Calculated properties

We ran r2SCAN meta-GGA on Lu2PtN2 (space group I4/mmm) and found that its enthalpy of formation is -1.7 eV atom⁻¹.
When BaBO2(OH) (space group P2_1/c) is calculated with r2SCAN meta-GGA, the enthalpy of formation is -2.5 eV atom⁻¹.